Simulation summary

Calculations on orthorhombic Sc₂Si₃ (Immm, #71) with PET-MAD-S 1.6 (machine-learned potential) yield a formation energy per atom of -0.66 eV per atom.
Calculations on MoCr3Al2C2 (P3m1) with SevenNet-l3i5 (machine-learned potential) yield a formation energy per atom of -0.22 eV per atom.
With mBEEF, we obtain for trigonal Ca₂CdO₃ (P3̄m1, #164) a formation energy per atom of -2.54 eV per atom.
Calculations on monoclinic TlKIn₂O₂ (Cm, #8) with r2SCAN yield a formation energy per atom of -1.05 eV per atom.
Calculations on monoclinic Mo₃Te₂S₂ (C2/m, #12) with PBEsol yield a formation energy per atom of -0.43 eV per atom.
With SevenNet-l3i5 (machine-learned potential), we obtain for cubic FeAl₁₂ (Im3̄, #204) a formation energy per atom of -0.12 eV per atom.
With r2SCAN, we obtain for Ti5Zn2Al (I4/mmm) a formation energy per atom of -0.26 eV per atom.
Calculations on orthorhombic Sr₄Hf₄O₁₁ (Amm2, #38) with TPSS (remark: doubtful: it includes the strain energy of another functional's geometry) yield a formation energy per atom of -3.28 eV per atom.
Calculations on tetragonal YSc₂InP (P4/mmm, #123) with r2SCAN yield a formation energy per atom of -0.88 eV per atom.
Calculations on TiSCl (C2/m) with LDA (remark: doubtful: it includes the strain energy of another functional's geometry) yield a formation energy per atom of -1.69 eV per atom.
With PET-OMat-S (machine-learned potential), we obtain for Y3ZrAs4 (Cmmm) a formation energy per atom of -1.45 eV per atom.
With LDA, we obtain for tetragonal Ca₄Zr₃O₁₀ (I4/mmm, #139) (remark: doubtful: it includes the strain energy of another functional's geometry) a formation energy per atom of -3.57 eV per atom.
With GAM, we obtain for monoclinic Sr₂MgGa₃ (Cm, #8) (remark: doubtful: it includes the strain energy of another functional's geometry) a formation energy per atom of -0.15 eV per atom.
With WC, we obtain for TaAu2Pd (Pmmn) a formation energy per atom of -0.24 eV per atom.
Calculations on cubic perovskite lanthanum gallium oxide with HSE06 (remark: doubtful: it includes the strain energy of another functional's geometry) yield a formation energy per atom of -2.80 eV per atom.
With HSE06, we obtain for monoclinic Ca₂LaAgS₄ (P2/m, #10) (remark: doubtful: it includes the strain energy of another functional's geometry) a formation energy per atom of -1.87 eV per atom.